First-principles data

the second intermediate in the aqueous cleavage of the Si-N bond of Si(NHSiH3)(NH2)2-NH2 (a cluster model of silicon nitride) by H2F3⁻, 3 further explicit waters, etchant at 1 mol/L, associative path; at this point: adduct by ωB97M-V/SMD//B3LYP-D4 => Si–N(leaving group) Wiberg bond index 0.42, IAO partial charge of the central Si 1.76 e, IAO charge q(N) of the leaving atom -0.77 e, new-bond Si–F Wiberg index 0.47
fourth transition state in the aqueous cleavage of the Si-N bond of Si(NH2)3-N(CH3)SiH3 (a cluster model of SiCN) by HF with H3O⁺, 3 further explicit waters, etchant at 1 mol/L, its parts already together, associative path; at this point: Si-F forms by ωB97M-V/SMD//B3LYP-D4 => Si–N(leaving group) Wiberg bond index 0.74, IAO partial charge of the central Si 1.75 e, IAO charge q(N) of the leaving atom -1.03 e, Wiberg index of the developing Si···F bond 0.09
Si(NH2)F2-NHSiH3 (silicon nitride cluster model) + H2F3⁻ in water at the first intermediate of Si-N cleavage, 3 further explicit waters, etchant at 1 mol/L, associative path; at this point: adduct by ωB97M-V/SMD//B3LYP-D4 => Si–N(leaving group) Wiberg bond index 0.74, IAO partial charge of the central Si 1.92 e, IAO charge q(N) of the leaving atom -1.17 e
Si(NH2)3-NHBH2 cluster model of SiBN at the second transition state of silicon–nitrogen bond scission by HF2⁻ in aqueous medium, 3 further explicit waters, etchant at 1 mol/L, associative path; at this point: Si-N breaks and H transfer by ωB97M-V/SMD//B3LYP-D4 => Si–N(leaving group) Wiberg bond index 0.42, IAO partial charge of the central Si 1.76 e, IAO charge q(N) of the leaving atom -0.91 e
the first intermediate in the aqueous cleavage of the Si-N bond of SiF3-N(CH3)SiH3 (a cluster model of SiCN) by H3PO4, 3 further explicit waters, etchant at 1 mol/L, associative path; at this point: adduct by ωB97M-V/SMD//B3LYP-D4 => Si–N(leaving group) Wiberg bond index 0.78, IAO partial charge of the central Si 1.96 e, IAO charge q(N) of the leaving atom -1.03 e, new-bond Si–O Wiberg index 0.44
Si(NH2)2F-N(SiH3)2 (silicon nitride cluster model) + H2PO4⁻ in water at the first intermediate of Si-N cleavage, 3 further explicit waters, etchant at 1 mol/L, associative path; at this point: adduct by ωB97M-V/SMD//B3LYP-D4 => Si–N(leaving group) Wiberg bond index 0.73, IAO partial charge of the central Si 1.81 e, IAO charge q(N) of the leaving atom -1.32 e, new-bond Si–O Wiberg index 0.51
first intermediate in the aqueous acid hydrolysis of the Si-N bond of Si(NH2)3-NH2 (a cluster model of silicon nitride) with H3O⁺, 1 further explicit water, etchant at 1 mol/L, associative path; at this point: adduct by ωB97M-V/SMD//B3LYP-D4 => Si–N(leaving group) Wiberg bond index 0.46, IAO partial charge of the central Si 1.73 e, IAO charge q(N) of the leaving atom -0.77 e, new-bond Si–O Wiberg index 0.34
first transition state in the aqueous cleavage of the Si-N bond of Si(OSi(OH)3)(OH)2-NHSiH3 (a cluster model of nitride with silica on it) by HF with H3PO4, 3 further explicit waters, etchant at 1 mol/L, its parts already together, associative path; at this point: Si-F forms by ωB97M-V/SMD//B3LYP-D4 => Si–N(leaving group) Wiberg bond index 0.52, IAO partial charge of the central Si 1.91 e, IAO charge q(N) of the leaving atom -0.94 e, Wiberg index of the developing Si···F bond 0.15
fifth intermediate in the aqueous cleavage of the Si-N bond of Si(NH2)3-N(CH3)SiH3 (a cluster model of SiCN) by HF with H3O⁺, 3 further explicit waters, etchant at 1 mol/L, its parts already together, associative path; at this point: adduct by ωB97M-V/SMD//B3LYP-D4 => Si–N(leaving group) Wiberg bond index 0.48
sixth transition state in the aqueous cleavage of the Si-N bond of Si(NH2)2(OH)-N(SiH3)2 (a cluster model of silicon nitride) by H2F3⁻, 3 further explicit waters, etchant at 1 mol/L, associative path; at this point: Si-N breaks by ωB97M-V/SMD//B3LYP-D4 => Si–N(leaving group) Wiberg bond index 0.21, IAO partial charge of the central Si 1.85 e, IAO charge q(N) of the leaving atom -1.14 e